B$_2$AsP [P-4m2] by DFT (r2SCAN) => electron mass (in the ab plane) 0.35 m_e, electron mass (along c) 0.40 m_e
Ti4Au3Al2 [C2/m] by DFT (r2SCAN) => elastic constant (C11) 164 GPa, elastic constant (C12) 116 GPa, elastic constant (C13) 114 GPa, elastic constant (C22) 243 GPa, elastic constant (C23) 61.7 GPa, elastic constant (C33) 182 GPa
Ca$_3$PtAu [P2$_1$/c] by DFT (r2SCAN) => electrons per atom (filled shells, Pt 5d) 9.5, band centre from the Fermi level (filled shells, Pt 5d) -3.01 eV, electrons per atom (filled shells, Au 5d) 9.9, band centre from the Fermi level (filled shells, Au 5d) -4.80 eV
C$_{12}$H$_{12}$Br$_2$CuN$_2$ [C2/c] by r²SCAN+rVV10 => other spins edge below the valence band top 0.01 eV, other spins edge above the conduction band bottom 0.70 eV
GaSn$_2$Sb [I-42d] by r²SCAN+rVV10 (remark: metallic, and in good metals electrons carry most of the heat) => bulk over shear modulus 1.75, longitudinal sound speed 3.87 km/s, transverse sound speed 2.20 km/s, mean sound speed 2.45 km/s, Debye temperature 230 K, minimum lattice thermal conductivity 0.46 W/(m K)
BaSrCrAmO$_6$ [C2/c] by hybrid DFT (HSE06) => computed least direct gap 1.85 eV
MnCo [R-3m] by DFT (r2SCAN) => width of hyperbolic range 0.00 eV, mean interband ε2 from 800 to 2500 nm 46
La2PtCu [Amm2] by DFT (r2SCAN) => absorption of a small sphere in water (400 to 700 nm) 22 μm²/μm³, absorption of a small sphere in water (700 to 1350 nm) 6.9 μm²/μm³
HfZrAsP [P63mc] by DFT (r2SCAN) => reflectance (450 nm) 43 %, reflectance (550 nm) 48 %, reflectance (633 nm) 48 %, reflectance (650 nm) 48 %
Ba$_{20}$As$_{11}$ [P-1] by r²SCAN+rVV10 => computed band gap 0.00 eV
KHg$_2$SnBr$_8$ [P-1] by r²SCAN+rVV10 => energy of formation -0.80 eV/atom
NiSi$_3$P$_2$ [P1] by DFT (r2SCAN) => mean Bader charge (Ni) -0.46 e, mean Bader charge (Si) 1.11 e, mean Bader charge (P) -1.44 e
Y2Ir5InGa2 [P4/mbm] by DFT (r2SCAN) => permittivity at 633 nm (ε1) -0.13, permittivity at 633 nm (ε2) 16
RaZr(PO$_4$)$_2$ [C2/m] by DFT (r2SCAN) => hole mass (along b) 1.8 m_e, hole mass (at 10° from [10−1]) 3.2 m_e, hole mass (at 6° from [101]) 22 m_e
BaAg$_2$SnSb$_2$ [P-3m1] by r²SCAN+rVV10 => mean Bader basin volume (Ba) 28.1 Å³, mean Bader basin volume (Ag) 22.7 Å³, mean Bader basin volume (Sn) 24.3 Å³, mean Bader basin volume (Sb) 33.7 Å³
Rb4AtBr3 [Cmmm] by hybrid DFT (HSE06) => computed least direct gap 4.43 eV, computed band gap with spin-orbit coupling 3.72 eV, computed least direct gap with spin-orbit coupling 3.72 eV
YSc$_2$S$_2$ [R-3m] by DFT (r2SCAN) => colour CIELAB (L*) 76, colour CIELAB (a*) 1, colour CIELAB (b*) 17, colour CIELAB (C*) 17
lithium gallium hydride [Cmcm] by r²SCAN shifted to the HSE06 gap => onset of direct absorption at 1 per μm 6.30 eV, computed onset above band gap 0.62 eV, onset of direct absorption at 10 per μm 6.46 eV, direct absorption at 589 nm 0.00 per μm, efficiency of an ideal solar cell 0.5 μm thick by direct absorption 0.0 %
CsYbCoO$_3$ [Cmcm] by r²SCAN+U => electron density of states mass 23 m_e, effective density of conduction states at 300 K 2.9e+21 per cm³, distance to the next conduction band of its spin 0.00 eV, hole mass 2.6 m_e, hole density of states mass 4.3 m_e, effective density of valence states at 300 K 2.3e+20 per cm³
NbFeRuGa [F-43m] by DFT (r2SCAN) => electron density of states mass 1.1 m_e, effective density of conduction states at 300 K 2.7e+19 per cm³, distance to the next conduction band of its spin 0.05 eV, hole mass 0.37 m_e, hole density of states mass 0.66 m_e, effective density of valence states at 300 K 1.4e+19 per cm³
Zn3CrN4 [Pmn21] by DFT (r2SCAN) => distance to the next valence band 0.63 eV
La$_2$OsRhAs$_2$O$_2$ [P-4m2] by DFT (r2SCAN) => states at Fermi level with spin-orbit coupling 0.17 per eV per atom
FePt$_2$ [Cmcm] by DFT (r2SCAN) => shear modulus 85.2 GPa, Young's modulus 228 GPa, Poisson ratio 0.33, density 17.1 g/cm³, hydrostatic bulk modulus 229 GPa, universal anisotropy index 0.52
cubic SrSnO3 [Pm-3m] by DFT (r2SCAN) => gap slope with pressure 82.1 meV/GPa, computed gap slope with log volume -13.7 eV, computed least direct gap slope with log volume -14.3 eV, hydrostatic bulk modulus 167 GPa
CsMgScF$_6$ [Imma] by DFT (r2SCAN) => bulk modulus 50 GPa
La2NiC4 [Ibam] by DFT (r2SCAN) => mean Bader charge (La) 1.71 e, mean Bader charge (Ni) 0.35 e, mean Bader charge (C) -0.95 e
Sc$_6$Sb$_2$As$_3$Te [C2/m] by DFT (r2SCAN) (remark: metallic, and in good metals electrons carry most of the heat) => bulk over shear modulus 1.55, longitudinal sound speed 5.34 km/s, transverse sound speed 3.14 km/s, mean sound speed 3.48 km/s, Debye temperature 365 K, minimum lattice thermal conductivity 0.80 W/(m K)
Sc$_8$Ge$_3$AsTe$_4$ [R-3m] by DFT (r2SCAN) => electrons per atom (filled shells, Sc 3d) 1.8, band centre from the Fermi level (filled shells, Sc 3d) -2.50 eV, electrons per atom (filled shells, Ge 4s) 1.5, band centre from the Fermi level (filled shells, Ge 4s) -8.46 eV, electrons per atom (filled shells, Ge 4p) 3.5, band centre from the Fermi level (filled shells, Ge 4p) -1.99 eV
Mg$_2$CuGa$_8$ [P4/mmm] by DFT (r2SCAN) => interband ε2 (0.5 eV) 181, interband ε2 (0.75 eV) 106, interband ε2 (1 eV) 67, interband ε2 (1.25 eV) 45, interband ε2 (1.5 eV) 38, interband ε2 (2 eV) 26
Mg6PdAg5 [P2/m] by DFT (r2SCAN) => volume 17.6 Å³/atom
Mg$_3$Hf$_2$NbN$_6$ [C2/m] by DFT (r2SCAN) => bulk modulus 205 GPa
Sc$_2$Pt$_2$Ga$_3$Ge [Cm] by DFT (r2SCAN) => electrons per atom (filled shells, Ga 4p) 2.4, band centre from the Fermi level (filled shells, Ga 4p) -3.84 eV, electrons per atom (filled shells, Ge 4s) 1.3, band centre from the Fermi level (filled shells, Ge 4s) -9.55 eV, electrons per atom (filled shells, Ge 4p) 2.9, band centre from the Fermi level (filled shells, Ge 4p) -4.12 eV